First-principles data

With transition-state theory on rev-vdW-DF2//r2SCAN+rVV10, we obtain for the reaction RuO4 → RuO3* + O* at a full inhibitor layer of benzaldehyde (bound by benzaldehyde → benzaldehyde*; 2.2 per nm²), less one molecule per cell, on clean TiN(100) (1.78 nm² supercell, gas pressure 10 Pa) (remark: not checked against measurements; from a constrained structure, not a true saddle; its electronic state is in doubt; with estimated vibrations) a log10 of the reaction probability per collision (250 °C) of 0.0.
Calculations on the reaction Ru(tmm)(CO)3 → Ru(tmm)(CO)2* + CO* (Ru(tmm)(CO)3 = tricarbonyl(trimethylenemethane)ruthenium) at a full inhibitor layer of (dimethylamino)dimethyl(octyl)silane (bound by SiMe2(nOct)(NMe2) → SiC12H28N* + ½ H2; 1.3 per nm²) on clean Cu(111) surface (1.48 nm² supercell, gas pressure 10 Pa) with transition-state theory on r2SCAN+rVV10 (remark: not checked against measurements; from a constrained structure, not a true saddle; the inhibitors move aside, over an unknown barrier; the top may be a constrained point on the way into the layer; with estimated vibrations) yield a Arrhenius activation energy of the reaction from the adsorbed state (250 °C) of 0.96 eV, a log10 of the prefactor of the reaction from the adsorbed state in s⁻¹ (250 °C) of 12.1, a log10 of the rate constant of the reaction from the adsorbed state in s⁻¹ (250 °C) of 2.8, a log10 of the reverse rate constant in s⁻¹ (250 °C) of -0.5 and a log10 of the forward rate per site in s⁻¹, ignoring the reverse reaction (250 °C) of -6.0.
Calculations on the reaction [C4H10O3P]* + Mo(PhEt)2 → [C4H10O3P]Mo(PhEt)* + PhEt (Mo(PhEt)2 = bis(ethylbenzene)molybdenum) at a full inhibitor layer of butylphosphonic acid (bound by BuPO3H2 + OH* → PC4H10O3* + H2O; 3.4 per nm²), less one molecule per cell, on OH-terminated amorphous SiO₂ (4.1 OH nm⁻²) (1.45 nm² supercell, gas pressure 10 Pa) with transition-state theory on rev-vdW-DF2//r2SCAN+rVV10 (remark: not checked against measurements; no saddle was found; one patch of a glass that a learned potential made; the products lie above the transition state; the slab has a lower form; with estimated vibrations) yield a log10 of the net rate per site in s⁻¹, ignoring competing reactions (150 °C) of -26.4 and a log10 of the net rate per site in s⁻¹, ignoring competing reactions (350 °C) of -16.6.
With transition-state theory on r2SCAN+rVV10, we obtain for the reaction Hf(NMe2)4 → C8H23HfN4* + H* (by C-H scission; Hf(NMe2)4 = tetrakis(dimethylamido)hafnium) at a full inhibitor layer of p-toluidine (bound by toluidine → C7H8N* + ½ H2; 1.9 per nm²) on clean Ru(0001) surface (1.57 nm² supercell, gas pressure 10 Pa) (remark: not checked against measurements; an unconfirmed saddle; with estimated vibrations) a log10 of the prefactor of the reaction from the adsorbed state in s⁻¹ (250 °C) of 8.6 and a log10 of the rate constant of the reaction from the adsorbed state in s⁻¹ (250 °C) of -3.2.
With r2SCAN+rVV10, we obtain for the reaction [C8H17O3P]H* + HfCp(NMe2)3 → [C8H17O3P]Hf(C5H5)(NMe2)2* + HNMe2 (HfCp(NMe2)3 = (cyclopentadienyl)tris(dimethylamido)hafnium) at a full inhibitor layer of octylphosphonic acid (bound by OctPO3H2 + OH* → PC8H17O3* + H* + H2O; 5.0 per nm²) on OH-terminated amorphous HfO₂ (6.7 OH nm⁻²) (supercell area of 1.19 nm²) (remark: not checked against measurements; from a constrained structure, not a true saddle; one patch of a glass that a learned potential made; the reference layer relaxed to a lower form) a transition-state energy (relative to the separated reactants) of 6.97 eV and an activation barrier (from the adsorbed state) of 7.60 eV.
Calculations on the reaction Al(iBu)3 → C12H26Al* + H* (by C-H scission; Al(iBu)3 = triisobutylaluminium) at a full inhibitor layer of (dimethylamino)trimethylsilane (bound by SiMe3(NMe2) → SiC5H14N* + ½ H2; 2.0 per nm²) on clean W(110) surface (supercell area of 1.48 nm²) with rev-vdW-DF2//r2SCAN+rVV10 (remark: not checked against measurements; the inhibitors move aside, over an unknown barrier) yield a transition-state energy (relative to the separated reactants) of 0.88 eV, an activation barrier (from the adsorbed state) of 1.61 eV, a shift of the transition-state energy by the inhibitor (inhibited less uninhibited surface, each at its best site) of 3.08 eV and a reaction energy (from the separated reactants to the adsorbed products) of -0.07 eV.
With HSE06-D3(BJ)//r2SCAN+rVV10, we obtain for the reaction Si2H6 → SiH2(SiH3)* + H* (with one of the surface's OH pulled off it and onto the Si, so that the unit has no bond to the surface) on OH-terminated amorphous Al₂O₃ (7.2 OH nm⁻²) (supercell area of 1.11 nm²) (remark: not checked against measurements; a product has no bond to the surface, and might desorb; one patch of a glass that a learned potential made; the slab has a lower form) a reaction energy (from the separated reactants to the adsorbed products) of -0.30 eV.
Calculations on the reaction Ru(PhEt)(Et-chd·H)* + H2 → RuH(PhEt)* + Et-chd·H2 on hydroxylated monoclinic ZrO2(-111), with 4.5 bridging OH per nm², carrying the product of O-H* + Ru(PhEt)(Et-chd) → O-Ru(PhEt)(Et-chd·H)* (1.33 nm² cell, gas at 10 Pa) with transition-state theory on optB88-vdW//r2SCAN+rVV10 (remark: not checked against measurements; a lower path may exist; its electronic state is in doubt; the saddle may be that of another motion; with estimated vibrations) yield a Arrhenius activation energy of the reaction from the adsorbed state (250 °C) of 1.41 eV, a log10 of the rate constant of the reaction from the adsorbed state in s⁻¹ (250 °C) of 0.4, a log10 of the reverse rate constant in s⁻¹ (250 °C) of -1.0 and a log10 of the reaction probability per collision (250 °C) of -12.2.
With optB88-vdW//r2SCAN+rVV10, we obtain for the reaction Cl* + MoF6 → F* + MoF5Cl on (0001) face of beta-Si₃N₄ with a mixed termination of 6.0 Cl and 6.0 NH per square nanometre (supercell area of 1.50 nm²) (remark: not checked against measurements) a reaction energy (from the separated reactants to the adsorbed products) of -0.78 eV, a reaction energy (from the separated reactants to the separated products) of -0.36 eV and a desorption energy of the gaseous product of 0.42 eV.
With r2SCAN+rVV10, we obtain for the reaction C4H9S* → C4H8 + S* + H* at a full inhibitor layer of butanethiol (bound by BuSH → C4H9S* + ½ H2; 5.0 per nm²) on Mo(110) surface covered by half a monolayer of oxygen on triply coordinated sites in a (2×1) pattern (supercell area of 1.82 nm²) a Bader charge of the reacting O atom at the transition state of -1.11 e, a Bader charge of the reacting S atom at the transition state of -0.71 e and a Bader charge of the reacting H atom at the transition state of 0.39 e.
Calculations on tris(acetylacetonato)ruthenium adsorbed on non-crystalline RuO₂ skin on Ru(0001) carrying 3.8 OH groups per nm² (native oxide of ruthenium, modelled) (supercell area of 1.57 nm²) with optB88-vdW//r2SCAN+rVV10 (remark: not checked against measurements; its electronic state is in doubt; one patch of a glass that a learned potential made) yield a molecular adsorption energy (negative if bound) of -1.79 eV.
With RPBE//r2SCAN+rVV10, we obtain for dichlorobis(cyclopentadienyl)hafnium adsorbed on uncovered cubic TaN(100) in a distorted form (supercell area of 1.54 nm²) (remark: not checked against measurements; a structure isn't fully relaxed; its electronic state is in doubt; the ideal slab's distortion is peculiar to this cell) a molecular adsorption energy (negative if bound) of -0.07 eV.